Simulation summary

| compound | symmetry | functional | remark | result |
|---|---|---|---|---|
| Ag$_2$Te$_4$O$_{11}$ | #2 | an optimally tuned hybrid (PBE-based, with a spin-orbit correction) | - | theoretical excess of the least direct gap over the band gap, by the optimally tuned hybrid 0.13 eV |
| kyawthuite (BiSbO$_4$) | - | an optimally tuned hybrid (PBE-based, with a spin-orbit correction) | - | theoretical excess of the least direct gap over the band gap, by the optimally tuned hybrid 0.10 eV |
| alpha-LaB$_3$O$_6$ | - | an optimally tuned hybrid (PBE-based, with a spin-orbit correction) | - | theoretical excess of the least direct gap over the band gap, by the optimally tuned hybrid 0.00 eV |
| Mg$_5$TeSe$_4$ | #119 | an optimally tuned hybrid (PBE-based, with a spin-orbit correction) | - | theoretical excess of the least direct gap over the band gap, by the optimally tuned hybrid 0.00 eV |
| scheelite-type ScVO4 | I41/a | an optimally tuned hybrid (PBE-based) | - | theoretical excess of the least direct gap over the band gap, by the optimally tuned hybrid 0.00 eV; tuned share of exact exchange at short range 19.6 %; spread of the Wannier function that it's tuned on 1.10 Å² |
| ZrSe$_3$ | #11 | an optimally tuned hybrid (PBE-based, with a spin-orbit correction) | - | theoretical excess of the least direct gap over the band gap, by the optimally tuned hybrid 0.25 eV |
| Nb$_2$P$_4$O$_{15}$ | #4 | an optimally tuned hybrid (PBE-based, with a spin-orbit correction) | - | theoretical excess of the least direct gap over the band gap, by the optimally tuned hybrid 0.00 eV |
| Cu$_2$Al$_2$SeS$_3$ | #5 | an optimally tuned hybrid (PBE-based, with a spin-orbit correction) | - | theoretical excess of the least direct gap over the band gap, by the optimally tuned hybrid 0.00 eV |
| Tm$_2$TiO$_5$ | #62 | an optimally tuned hybrid (PBE-based) | 4f levels left out | theoretical excess of the least direct gap over the band gap, by the optimally tuned hybrid 0.09 eV; tuned share of exact exchange at short range 28.0 %; spread of the Wannier function that it's tuned on 1.19 Å² |
| MgAl$_2$GeN$_4$ | #121 | an optimally tuned hybrid (PBE-based, with a spin-orbit correction) | - | theoretical excess of the least direct gap over the band gap, by the optimally tuned hybrid 0.00 eV |
| BaGa$_2$GeS$_6$ | #1 | an optimally tuned hybrid (PBE-based, with a spin-orbit correction) | - | theoretical excess of the least direct gap over the band gap, by the optimally tuned hybrid 0.06 eV |
| realgar (As$_4$S$_4$) | - | an optimally tuned hybrid (PBE-based, with a spin-orbit correction) | - | theoretical excess of the least direct gap over the band gap, by the optimally tuned hybrid 0.21 eV |